Calculated properties

Compound, Functional, Remark, Result
NiAl(110) [Pm-3m] on NiSi(001) [Pnma], r2SCAN+rVV10, -, work of separation 3.01 J/m²; shortest distance across 2.27 Å; contact potential 0.25 eV
P-3m1 NiTe2(0001) on R-3m Pt2Te3(0001), r2SCAN+rVV10, -, work of separation 0.58 J/m²; shortest distance across 3.47 Å; contact potential 0.02 eV
SiO2(001) [P4_12_12] on Zr3GeO8(001) [I-42m], r2SCAN+rVV10, -, work of separation 2.83 J/m²; shortest distance across 1.65 Å; interface dipole 1.06 eV
TaC(100) [Fm-3m] on Ti2GaN(0001) [P6_3/mmc], r2SCAN+rVV10, -, work of separation 4.18 J/m²; shortest distance across 2.21 Å; contact potential -1.19 eV
SrGeTeO6(11-20) [P312] on Al2O3(100) [C2/m], r2SCAN+rVV10, -, work of separation 1.53 J/m²; shortest distance across 1.81 Å; interface dipole 0.36 eV
ScPd3(100) [Pm-3m] on SiC(110) [F-43m], r2SCAN+rVV10, this method failed a lab check: work of separation, work of separation 3.09 J/m²
AlInP2(100) [P-4m2] [zincblende (110)] on SiGe(110) [F-43m], r2SCAN+rVV10, -, work of separation 2.56 J/m²; shortest distance across 2.28 Å; interface dipole -0.32 eV
Pnma LaGaO3(001) on F-43m SiC(110), r2SCAN+rVV10, -, work of separation 3.58 J/m²; shortest distance across 1.68 Å; interface dipole -1.26 eV